Simulation summary

Crystal	Symmetry	Method	Remark	Energy relative to the Fm-3m phase [meV atom⁻¹]
AuPF6	F-43m, No. 216	DFT-LDA	doubtful: it includes the strain energy of another functional's geometry	-39.84
K2SnI6	P4/mnc, No. 128	r²SCAN+D3(BJ)	doubtful: it includes the strain energy of another functional's geometry	-26.57
MgZrPd2	P4/mmm	RPA@r²SCAN	-	32.78
Mg2Ge	P-62m	MACE-MPA-0 (machine-learned potential)	-	66.90